DFT results

Crystal, Symmetry, System, Functional, Remark, Result, experiment
RuPt intermetallic, "P4/mmm, No. 123", applied [100]–[001] shear of +6.75%, PBEsol+SOC, -, calculated energy band gap 0.00 eV, -
TiSn2S2Se4, "P-3m1, No. 164", -, CAM-B3LYP, -, calculated energy band gap 3.25 eV, -
ordered YSBr0.5I0.5, "Pmm2, No. 25", -, MVS, doubtful, harmonic mean of the directional hole effective masses 0.658 m₀, -
Na2TaBiO6 (sodium tantalum bismuth oxide), "R3, No. 146", -0.8% (10-10) biaxial strain, HSE06, -, calculated energy band gap 2.79 eV, -
TaPd2Al, P4/mmm, -1% biaxial strain in the (001) plane, PET-OMat-S (machine-learned potential), -, mean atomic volume 15.2 A^3/atom, -
Mo2WSSe5, "Cm, No. 8", -, rVV10, -, mean atomic volume 20.9 A^3/atom, -
ZrNbC (zirconium niobium carbide), "P-62m, No. 189", lattice parameters set to ZrWC values, WC, -, N(E) within ~0.2 eV of EF 0.828 states/eV per atom, -
Nb5In intermetallic, "P4/mmm, No. 123", -, r2SCAN, -, length of lattice vector a 3.415 Å; c-axis lattice parameter 9.566 Å; density 8.625 g cm⁻³; mean NN distance 2.857 Å, -
MgAg2Te2 (magnesium silver telluride), "P-3m1, No. 164", -, SCAN, -, calculated minimum direct energy gap 0.965 eV, -
Be2ZnSe3 (beryllium zinc selenide), "Cc, No. 9", -, PBEsol+D3(BJ), -, E_form -0.71 eV per atom, -
wurtzite-derived Zn2SbN3, "Cmc2_1, No. 36", -, r2SCAN, -, density 6.316 g cm⁻³; mean NN distance 1.993 Å; length of lattice vector a 9.984 Å; lattice constant b 5.750 Å; c-axis lattice parameter 5.396 Å; mean bond length between the Sb site and its 4 nearest neighbours 2.002 Å, -
Ta3VPd4, I4mm, -, PBEsol, -, "longitudinal sound velocity vl (polycrystalline) 4.610 km s⁻¹; speed of sound (shear waves, polycrystal) 1.946 km s⁻¹; Debye temperature from elastic wave velocities 262.2 K", -
HfTiNbIn intermetallic, "P4mm, No. 99", -, rVV10, -, N(E) within ~0.2 eV of EF 0.983 states/eV per atom; mean magnitude of the group velocity on the Fermi surface 3.262 10⁵ m/s, -
Bi2SrBaO2Se3, "Cm, No. 8", -, SevenNet-l3i5 (machine-learned potential), -, mean atomic volume 26.4 A^3/atom, -
NaTlAu2Te2 (sodium thallium gold telluride), "P-3m1, No. 164", -, PET-OMAD-S (machine-learned potential), -, Voigt–Reuss–Hill shear modulus 14.38 GPa; Young's modulus (Voigt–Reuss–Hill average) 38.15 GPa; c11 97.80 GPa; c12 59.68 GPa; c13 17.84 GPa; c33 28.82 GPa, -
CaZrIr2 intermetallic, "P4/mmm, No. 123", -4.5% (001) biaxial strain, optB86b-vdW, -, elastic strain energy 58.51 meV atom⁻¹; mean in-plane stress σ∥ (positive = tensile) -10.90 GPa, -
Ba2MgV2O8, R-3m, -, r2SCAN, doubtful, harmonic mean of the directional hole effective masses 1.834 m₀, -
RuRhNiAl3 intermetallic, "P4mm, No. 99", -, LDA, -, E_form -0.84 eV per atom, -
Cd7S4TeSe2, Cm, -, PBEsol, -, mean atomic volume 26.8 A^3/atom, -
LiAgP2 (lithium silver phosphide), "C2/m, No. 12", -, HSE06, -, mean atomic volume 19.4 A^3/atom, -
In2YCsI4Br2, "P1, No. 1", "under uniaxial strain of +2% in the [001] direction, other dimensions fixed", evGW0@r2SCAN, -, calculated energy band gap 4.14 eV, -
YAlO2S, P4mm, on the lattice of BiAlO2S, HSE06, -, calculated minimum direct energy gap 4.365 eV, -
Au2AsPSe8, "C2, No. 5", -, r2SCAN, -, effective mass of electrons 0.73 m₀, -
MgTi2O5 (magnesium titanium oxide), "Cmcm, No. 63", -, HSE06, -, calculated minimum direct energy gap 4.559 eV, band gap = 3.6 eV (298 K)